Calculated properties

## Cu3PSe2S2 (Pmn21)
r2SCAN + spin-orbit coupling results
remark: The undoped crystal's own electrons and holes change the coefficient by 10 μV/K or more up to 10¹⁹ per cm³ at 900 K, and the second set's often at heavier doping and lower temperature too. Those values hang on the gap, and on giving electrons and holes the same relaxation time. r2SCAN usually makes a gap too narrow. HSE06 gives these bands a gap of 1.56 eV
intrinsic thermopower at 600 K: -195 μV K⁻¹
intrinsic thermopower at 900 K: -95 μV K⁻¹

## anti-Ruddlesden–Popper Ca4Bi2O
HSE06 + spin-orbit coupling results
intrinsic Seebeck coefficient along the a axis at 600 K: -84 μV K⁻¹
intrinsic Seebeck coefficient along the a axis at 900 K: -38 μV K⁻¹
undoped thermopower at 600 K with ∇T along c: 443 μV K⁻¹
undoped thermopower at 900 K with ∇T along c: 320 μV K⁻¹

## zinc tin arsenide (ZnSnAs2) (P-4m2)
r2SCAN + spin-orbit coupling results
remark: The undoped crystal's own electrons and holes change the coefficient by 10 μV/K or more up to 10¹⁸ per cm³ at 300 K, up to 10¹⁹ at 600 K and up to 10²⁰ at 900 K, and the second set's often at heavier doping and lower temperature too. Those values, of which some even have their sign reversed, hang on the gap, and on giving electrons and holes the same relaxation time. r2SCAN usually makes a gap too narrow. HSE06 gives these bands a gap of 0.42 eV
intrinsic Seebeck coefficient along the a axis at 300 K: -166 μV K⁻¹
intrinsic Seebeck coefficient along the a axis at 600 K: -139 μV K⁻¹
intrinsic Seebeck coefficient along the a axis at 900 K: -114 μV K⁻¹
undoped thermopower at 300 K with ∇T along c: -156 μV K⁻¹
undoped thermopower at 600 K with ∇T along c: -129 μV K⁻¹
undoped thermopower at 900 K with ∇T along c: -87 μV K⁻¹

## indium monosulfide (InS) (P63/mmc)
HSE06 + spin-orbit coupling results
intrinsic thermopower at 900 K: -420 μV K⁻¹

## InGa2Sb3 (Cc)
HSE06 + spin-orbit coupling results
zero-doping Seebeck coefficient at 300 K in the third most conductive principal direction: -558 μV K⁻¹
zero-doping Seebeck coefficient at 600 K in the third most conductive principal direction: -272 μV K⁻¹
zero-doping Seebeck coefficient at 900 K in the third most conductive principal direction: -203 μV K⁻¹

## Li3NdSb2 (P-3m1)
DFT-HSE06 results
intrinsic Seebeck coefficient along the a axis at 300 K: -212 μV K⁻¹
intrinsic Seebeck coefficient along the a axis at 600 K: -166 μV K⁻¹
intrinsic Seebeck coefficient along the a axis at 900 K: -130 μV K⁻¹
undoped thermopower at 300 K with ∇T along c: 148 μV K⁻¹
undoped thermopower at 600 K with ∇T along c: 124 μV K⁻¹
undoped thermopower at 900 K with ∇T along c: 117 μV K⁻¹

## BaCaMgAsP (Cmc21)
HSE06 + spin-orbit coupling results
intrinsic thermopower at 600 K: -247 μV K⁻¹
intrinsic thermopower at 900 K: -202 μV K⁻¹

## ScAl2CON (R-3m)
r2SCAN + spin-orbit coupling results
remark: The undoped crystal's own electrons and holes change the coefficient by 10 μV/K or more up to 10¹⁹ per cm³ at 600 K and up to 10²⁰ at 900 K, and the second set's often at heavier doping and lower temperature too. Those values hang on the gap, and on giving electrons and holes the same relaxation time. r2SCAN usually makes a gap too narrow. HSE06 gives these bands a gap of 1.08 eV
intrinsic thermopower at 300 K: 361 μV K⁻¹
intrinsic thermopower at 600 K: 219 μV K⁻¹
intrinsic thermopower at 900 K: 152 μV K⁻¹

## zinc-blende gallium(III) arsenide (F-43m)
HSE06 + spin-orbit coupling results
intrinsic thermopower at 900 K: -491 μV K⁻¹

## AgInTeS (Cc)
HSE06 + spin-orbit coupling results
intrinsic thermopower at 600 K: -665 μV K⁻¹
intrinsic thermopower at 900 K: -472 μV K⁻¹

## AgAl5Te8 (P-42m)
r2SCAN + spin-orbit coupling results
remark: The undoped crystal's own electrons and holes change the coefficient by 10 μV/K or more up to 10¹⁸ per cm³ at 900 K, and the second set's often at heavier doping and lower temperature too. Those values hang on the gap, and on giving electrons and holes the same relaxation time. r2SCAN usually makes a gap too narrow. HSE06 gives these bands a gap of 1.63 eV
intrinsic Seebeck coefficient along the a axis at 900 K: -85 μV K⁻¹
undoped thermopower at 900 K with ∇T along c: -822 μV K⁻¹

## NaZn4As3 (R-3m)
HSE06 + spin-orbit coupling results
intrinsic thermopower at 600 K: -279 μV K⁻¹
intrinsic thermopower at 900 K: -244 μV K⁻¹